Calculated properties

Compound  Case  Method  Remark  +1/0 trap level above the Si0.5Ge0.5 valence band edge [eV]  0/-1 trap level above the Si0.5Ge0.5 valence band edge [eV]
an O vacancy with added F near the interface of SiO2 on relaxed Si0.5Ge0.5(001)  0.0 Å into the amorphous SiO2 from interface 1  HSE06  one site in one model; a metastable level; its depth differs with its charge; this method missed its lab check  0.52  0.49